PBEsol predicts that MgPb₅Se₃Te₃ (space group #156) (remark: without LO-TO splitting) has a highest phonon wavenumber at q = 0 (without LO–TO splitting) of 269 cm⁻¹.
PBEsol gives Al2AsSb (space group Ima2) a harmonic mean of the directional hole effective masses of 0.201 m_0 and an energy relative to the P4̄m2 ordering of 3.361 meV per atom.
PBE predicts that ordered ZnS₀.₇₅Te₀.₂₅ (space group #8) (at 2 GPa) (remark: doubtful) has a harmonic mean of the directional hole effective masses of 0.337 m_0.
PBE predicts that LiNbS3 (space group R3c) has a harmonic mean of the directional hole effective masses of 0.780 m_0.
PET-OMAD-S (machine-learned potential) predicts that cubic tungsten trioxide (-2% biaxial strain in the (110) plane) (remark: without LO-TO splitting) has a highest phonon wavenumber at q = 0 (without LO–TO splitting) of 670 cm⁻¹.
r2SCAN predicts that B₂AsSb (space group #115) (+1% biaxial strain in the (001) plane) has a V/N of 16 Å^3/atom.
LDA gives Nb₄ZrN₅ (space group #166) a mean density of states in a window of roughly ±0.2 eV centred on EF of 0.432 states/eV per atom.
PBE predicts that YNiB₄ (space group #139) has a largest local spin magnetic moment μ_spin of 0.000 μB.